Computed values

As measured, Br2Fe (P-3m1) has a bulk modulus of 21.7 GPa. Calculations on monoclinic Br2Fe (C2/m, no. 12) with r2SCAN+rVV10 (remark: not the ground state) yield a bulk modulus of 25 GPa.
Calculations on orthorhombic AlIn5N3Sb3 (Amm2, no. 38) with MACE-MPA-0 (machine-learned potential) yield a formation energy of 0.34 eV/atom.